Calculated properties

- Si(CH₃)₃(OC(CF₃)(CHC(CF₃)(O)))(ads) on Cu(111): rev-vdW-DF2 zero-point energy change on adsorption -0.06 eV, net Bader charge on the adsorbate -0.99 e, work function change on adsorption (one adsorbate per 1.41 nm²) -0.33 eV, highest harmonic wavenumber of the adsorbate 3079 cm-1
- InCl₂ + H channel of gas-phase InHCl₂ dissociation: B2GP-PLYP-D3(BJ)//ωB97X-D3(BJ) (remark: not checked against measurements) bond dissociation energy at 0 K 2.74 eV
- a-ZrO₂/a-SiO₂ interface with a nearby oxygen vacancy, 5.6 Å into the amorphous ZrO2 from interface 1, total charge +1, reaction: H in the O vacancy → the vacancy + H on a nearby anion: DFT (r2SCAN) (remark: one path at one site in one model; not checked against measurements) forward barrier 2.62 eV
- Ru (0001), bare, reaction Ru(tmm)(CO)3 → Ru(tmm)(CO)3* (between the inhibitors; Ru(tmm)(CO)3 = tricarbonyl(trimethylenemethane)ruthenium) at a full inhibitor layer of ethanol (bound by EtOH → C2H5O* + ½ H2; 5.7 per nm²), less one molecule per cell,, 1.57 nm² cell, gas at 10 Pa: transition-state theory on rev-vdW-DF2//r²SCAN+rVV10 (remark: not checked against measurements; from a constrained structure, not a true saddle; the inhibitors move aside, over an unknown barrier; the top may be a constrained point on the way into the layer; with estimated vibrations) log10 of the rate constant of the reaction from the adsorbed state in s⁻¹ (250 °C) 5.0
- scandium trialuminide (space group #221), self-supporting film (orientation (111), thickness 0.24 nm), 1 atomic layer: RPBE on rescaled r²SCAN geometries (remark: not checked against measurements) excess energy over the bulk crystal (0 K) 0.979 eV/atom, excess energy per nominal surface area (0 K) 1.06 J/m²
- TiSi2 (space group Cmcm), Ge on Si's site, the 4c Si site whose nearest neighbor is Si at 2.51 Å: DFT (PBEsol) (remark: not checked against measurements) formation energy relative to that of Ge's most stable site (extreme Ti-rich limit, where a native defect costs no energy) 0.05 eV, formation energy relative to that of Ge's most stable site (extreme Si-rich limit, where a native defect costs no energy) 0.05 eV, formation energy relative to that of Ge's most stable site (chemical potentials midway between their two extremes) 0.05 eV
- gas-phase negative ion formation via e⁻ + AlF(NH₂)₂ → Al(NH₂)₂⁻ + F: PBE0-D3(BJ)//ωB97X-D3(BJ) (remark: not checked against measurements) thermochemical threshold energy at 0 K 5.67 eV
- N on O's site in amorphous In-Ga-Zn oxide (In:Ga:Zn = 2:1:3), at an O site originally bonded to Ga at 1.89 Å, In at 2.09 Å, In at 2.19 Å: DD-PBE0 (remark: a learned potential made the glass; not checked against measurements, and a related check on crystals missed; one site in one model; may include the glass's own relaxation) transition level below conduction band (+1/-1) 0.64 eV, transition level above valence band (+1/-1) 2.25 eV